crystal	symmetry	system	functional	remark	result
NaMoTl2F6	Fm-3m	-	DFT (PBEsol)	-	min. optical phonon freq. at Γ (imag. as negative) -36.15 cm⁻¹
ScPdCuGe2	I-4m2	biaxially strained by -3.6% in the (001) plane	r2SCAN meta-GGA	without LO-TO splitting	highest Γ-point phonon frequency 304 cm⁻¹
Pb4At5I3	Cm	-	BEEF-vdW	-	electron band mass 0.31 m₀
ordered Sc0.5Ga0.25Al0.25N	P4/mmm	-	DFT (PBEsol)	-	Debye temperature derived from elastic moduli 860.7 K